DFT results

Li2OsCl6 in R-3 was studied in DFT (PBEsol), where its electronic DOS in a window of about ±0.4 eV centered on the Fermi energy equals 0.439 states/eV per atom, its spin polarisation in the vicinity of the Fermi level equals -85.65 % and its maximum spin magnetic moment on a single atom equals 1.445 μB.

Within r2SCAN meta-GGA, Hf4Zr2CN5 in C2/m, monoclinic is found to have an electronic DOS in a window of about ±0.4 eV centered on the Fermi energy of 0.258 states/eV per atom.

Within OFR2, YGa4Al in Pmma is found to have an electronic DOS in a window of about ±0.4 eV centered on the Fermi energy of 0.363 states/eV per atom.

Within r2SCAN meta-GGA, neutral V_Se (site 5 of 8) in TaTi2SnSe8 in P3m1, trigonal (calculated in a cell of 36 atoms) is found to have an electronic DOS in a window of about ±0.4 eV centered on the Fermi energy of 0.319 states/eV per atom.

Within SOGGA, Zr_Nb (next to 3 C and 3 N) in TaNb2CN2 in P-6m2, hexagonal (site fraction 1/16) is found to have an electronic DOS in a window of about ±0.4 eV centered on the Fermi energy of 0.349 states/eV per atom.

Hf4ZnN2 in P21/m was studied in r2SCAN meta-GGA, where its electronic DOS in a window of about ±0.4 eV centered on the Fermi energy equals 0.294 states/eV per atom.

PbSiC2 in Amm2, orthorhombic was studied in r2SCAN meta-GGA, where its electronic DOS in a window of about ±0.4 eV centered on the Fermi energy equals 0.214 states/eV per atom.

ScPdAuZn in F-43m, cubic was studied in v2-sregTM, where its electronic DOS in a window of about ±0.4 eV centered on the Fermi energy equals 0.486 states/eV per atom.

A neutral Ba vacancy in Ba4BiP in P4/mmm (24-atom cell) was studied in HISS, where its electronic DOS in a window of about ±0.4 eV centered on the Fermi energy equals 0.479 states/eV per atom.

Within DFT (PBEsol), Cu_Zn in Ba2IrZnN in P4/mmm, tetragonal (doped with 16.7% copper) is found to have an electronic DOS in a window of about ±0.4 eV centered on the Fermi energy of 0.500 states/eV per atom.

Within TM, Cu_Mg in antifluorite Mg2Pb (site fraction 1/16) is found to have an electronic DOS in a window of about ±0.4 eV centered on the Fermi energy of 0.174 states/eV per atom.

A neutral Ru-on-W antisite in WMo2Ru5 in Fmm2 (32-atom cell) was studied in GAM, where its electronic DOS in a window of about ±0.4 eV centered on the Fermi energy equals 0.933 states/eV per atom.